{"formula": "clean Ge(111)-2×2 adatom surface", "case": "reaction BH3(g) → BH2* + H* (dissociative adsorption; BH2 goes to the Ge rest atom and H to the Ge adatom) at an adatom and the nearest rest atom (bare Ge and bare Ge), surface cell area 1.66 nm²", "xc": "RPBE//r²SCAN+rVV10", "remark": "not checked against measurements", "reactant adsorption energy (negative if bound) [eV]": -0.86}